Calculated properties

Compound & System & Method & Remark & KIE (k$_{H}$/k$_{D}$) of the reverse reaction at 125 °C & KIE (k$_{H}$/k$_{D}$) of the reverse reaction at 400 °C \\
\hline
a Si dangling bond (backed by three O) near the interface of SiO2 on Si0.5Ge0.5(001) strained to Si & 3.6 Å into the amorphous SiO2 from interface 2, total charge 0, reaction: Si-H + HF → Si-F + H2 & r2SCAN + harmonic transition-state theory & one path at one site in one model; only H's modes are counted; no tunnelling; not checked against measurements & 1.4 & 1.7 \\
Si dangling bond with two Si and one O back bonds near the Si(001)/Al$_{2}$O$_{3}$ interface & 0.6 Å into the Si from interface 1, the upper (001) face of Si against Al2O3, total charge 0, reaction: Si-H + NH3 → Si-NH2 + H2 & r2SCAN + harmonic transition-state theory & one path at one site in one model; the bonds that change differ from those named; the products have a lower arrangement; only H's modes are counted, with one too many at the saddle; no tunnelling; not checked against measurements & 0.8 & 1.0 \\
an As dangling bond (backed by two Ga and one As) near the interface of Al2O3 on As-terminated GaAs(001) & 1.2 Å into the GaAs from interface 1, the upper As-terminated (001) face of GaAs against Al2O3, total charge 0, reaction: As-H → bare As + H in a nearby bond & r2SCAN + harmonic transition-state theory & one path at one site in one model; the products have a lower arrangement; only H's modes are counted; no tunnelling; not checked against measurements & 1.7 & 1.5 \\
an O vacancy near the interface of orthorhombic HfO2(100) on amorphous SiO2 & 5.0 Å into the amorphous SiO2 from interface 1, total charge +1, reaction: Si-H-Si → Si-Si + H on a nearby anion & r2SCAN + harmonic transition-state theory & one path at one site in one model; may include a change elsewhere in the stack; the end differs between HSE06 and r2SCAN; only H's modes are counted; no tunnelling; not checked against measurements & 3.9 & 2.4 \\
ordinary near-interface O atom in the HfO$_{2}$/Si(001) system & 1.2 Å into the amorphous HfO2 from interface 2, the lower (001) face of Si against HfO2, total charge +1, reaction: H in a bond of the channel → H on the interface's O & r2SCAN + harmonic transition-state theory & one path at one site in one model; only H's modes are counted; no tunnelling; not checked against measurements & 5.3 & 2.8 \\
an O vacancy near the interface of HfO2/SiO2 on Si0.75Ge0.25(001) strained to Si & 2.6 Å into the amorphous SiO2 from interface 1, the upper (001) face of Si0.75Ge0.25 against SiO2, total charge 0, reaction: among the atoms of Si-Si + HF, a step that breaks F-H and forms Hf-O, O-Hf, Si-H and Si-F & r2SCAN + harmonic transition-state theory & one path at one site in one model; a more direct path may be much lower; only H's modes are counted; no tunnelling; not checked against measurements & 2.9 & 2.0 \\
a Ga dangling bond (backed by three N) near the interface of SiO2 on the polar faces of Al0.25Ga0.75N & 0.6 Å into the Al0.25Ga0.75N from interface 1, the metal face, (0001), of Al0.25Ga0.75N against SiO2, total charge 0, reaction: among the atoms of Ga-H + H′2, a step that breaks Ga-H and H-H and forms Ga-O and H-H & r2SCAN + harmonic transition-state theory & one path at one site in one model; a more direct path may be much lower; the H2 is bound to the site; the products have a lower arrangement; only H's modes are counted; no tunnelling; not checked against measurements & 2.0 & 1.9 \\
O vacancy close to the Al$_{0.25}$Ga$_{0.75}$N(0001)/Al$_{2}$O$_{3}$ interface & 1.7 Å into the amorphous Al2O3 from interface 2, the N face, (000-1), of Al0.25Ga0.75N against Al2O3, total charge +1, reaction: H in the O vacancy → the vacancy + H on a nearby anion & r2SCAN + harmonic transition-state theory & one path at one site in one model; a higher saddle may be missing; the products have a lower arrangement; only H's modes are counted, with one too many at the saddle; no tunnelling; not checked against measurements & 1.1 & 1.0 \\